DFT results

We ran transition-state theory on optB88-vdW//r2SCAN+rVV10 (no better than guessing on published processes) on the initial uptake of HfCl4 after the inhibitor butanoic acid (100 Pa; a full layer wherever it stays) on bare W(110) versus amorphous Si3N4 with surface densities of 4.3 nm⁻² NH2 and 4.3 nm⁻² NH (precursor pressure of 10 Pa) (remark: r2SCAN+rVV10 missed its lab check on sticking probabilities; first steps on ideal surfaces, not a film's selectivity; one patch of a glass that a learned potential made; the limits are for a further step that takes 1 s or no time; the slab has a lower form; this approach missed its lab check on selectivity; uptake on Si3N4 is rough; uptake on W(110) is rough) and found that its lower limit of log10 r_uptake(W(110)) − log10 r_uptake(Si3N4) at 150 °C is 0.5, its lower limit of log10 r_uptake(W(110)) − log10 r_uptake(Si3N4) at 250 °C is -1.9, its lower limit of log10 r_uptake(W(110)) − log10 r_uptake(Si3N4) at 350 °C is -3.5, its maximum log10 ratio of uptake rates, W(110) over Si3N4, at 150 °C (upper bound) is 8.8, its maximum log10 ratio of uptake rates, W(110) over Si3N4, at 250 °C (upper bound) is 8.2 and its maximum log10 ratio of uptake rates, W(110) over Si3N4, at 350 °C (upper bound) is 7.7.